r²SCAN predicts that Y₆NbO₁₂ (space group R3̄, no. 148) has a ⟨q_Bader⟩(Y) of 2.24 e, a ⟨q_Bader⟩(Nb) of 2.89 e and a ⟨q_Bader⟩(O) of -1.36 e.
r²SCAN predicts that KZnGaF₆ (space group Imma, no. 74) has a ⟨q_Bader⟩(K) of 0.94 e, a ⟨q_Bader⟩(Zn) of 1.53 e, a ⟨q_Bader⟩(Ga) of 2.21 e and a ⟨q_Bader⟩(F) of -0.78 e.
r2SCAN+rVV10 predicts that SrAg2(CO3)2 (space group P-3) has a ⟨q_Bader⟩(Ag) of 0.68 e, a ⟨q_Bader⟩(Sr) of 1.68 e, a ⟨q_Bader⟩(C) of 2.33 e and a ⟨q_Bader⟩(O) of -1.29 e.
r2SCAN+rVV10 gives CsAu₂AsS₄ (space group I222, no. 23) a ⟨q_Bader⟩(Cs) of 0.84 e, a ⟨q_Bader⟩(Au) of 0.12 e, a ⟨q_Bader⟩(As) of 1.13 e and a ⟨q_Bader⟩(S) of -0.55 e.
r2SCAN+rVV10 predicts that C₁₉H₁₁BrN₂O₃ (space group P1̄, no. 2) has a ⟨q_Bader⟩(C) of 0.24 e, a ⟨q_Bader⟩(H) of 0.16 e, a ⟨q_Bader⟩(O) of -1.20 e, a ⟨q_Bader⟩(N) of -1.34 e and a ⟨q_Bader⟩(Br) of -0.11 e.
r²SCAN gives KFeIrP₂ (space group I4̄m2, no. 119) a ⟨q_Bader⟩(K) of 0.80 e, a ⟨q_Bader⟩(Fe) of 0.60 e, a ⟨q_Bader⟩(Ir) of -0.48 e and a ⟨q_Bader⟩(P) of -0.46 e.
r2SCAN+rVV10 gives C₉H₂₁O₄P (space group P6₃, no. 173) a ⟨q_Bader⟩(C) of -0.06 e, a ⟨q_Bader⟩(H) of 0.12 e, a ⟨q_Bader⟩(P) of 3.15 e and a ⟨q_Bader⟩(O) of -1.27 e.
r²SCAN predicts that TmAlGe (space group Cmcm) has a ⟨q_Bader⟩(Tm) of 1.48 e, a ⟨q_Bader⟩(Al) of 0.64 e and a ⟨q_Bader⟩(Ge) of -2.12 e.
r2SCAN+U+rVV10 predicts that LiV5Cl12 (space group C2/m) has a ⟨q_Bader⟩(Li) of 0.91 e, a ⟨q_Bader⟩(V) of 1.51 e and a ⟨q_Bader⟩(Cl) of -0.71 e.
r2SCAN+rVV10 gives PdAu₂Bi₂Sb₂ (space group C2/m, no. 12) a ⟨q_Bader⟩(Pd) of -0.46 e, a ⟨q_Bader⟩(Au) of -0.54 e, a ⟨q_Bader⟩(Bi) of 0.46 e and a ⟨q_Bader⟩(Sb) of 0.31 e.
r²SCAN predicts that Ba₂Pd₆InSb (space group R3̄m, no. 166) has a ⟨q_Bader⟩(Ba) of 1.37 e, a ⟨q_Bader⟩(Pd) of -0.56 e, a ⟨q_Bader⟩(In) of 0.47 e and a ⟨q_Bader⟩(Sb) of 0.16 e.
r²SCAN gives HfZr2Pd4Sb4 (space group I-42m) a ⟨q_Bader⟩(Hf) of 1.77 e, a ⟨q_Bader⟩(Zr) of 1.69 e, a ⟨q_Bader⟩(Pd) of -1.01 e and a ⟨q_Bader⟩(Sb) of -0.28 e.
r²SCAN predicts that V₂WMn₃ (space group P4/mmm, no. 123) has a ⟨q_Bader⟩(V) of 0.63 e, a ⟨q_Bader⟩(W) of -0.14 e and a ⟨q_Bader⟩(Mn) of -0.38 e.
r2SCAN+U gives Sr₃TiMoO₇ (space group Imm2, no. 44) a ⟨q_Bader⟩(Sr) of 1.61 e, a ⟨q_Bader⟩(Ti) of 2.36 e, a ⟨q_Bader⟩(Mo) of 2.32 e and a ⟨q_Bader⟩(O) of -1.36 e.
r2SCAN+rVV10 predicts that K₂Tl₁₂O₇ (space group P3̄, no. 147) has a ⟨q_Bader⟩(K) of 0.81 e, a ⟨q_Bader⟩(Tl) of 0.57 e and a ⟨q_Bader⟩(O) of -1.20 e.
r²SCAN gives Sc₅Si₂S₂ (space group Cmce, no. 64) a ⟨q_Bader⟩(Sc) of 1.44 e, a ⟨q_Bader⟩(Si) of -1.95 e and a ⟨q_Bader⟩(S) of -1.64 e.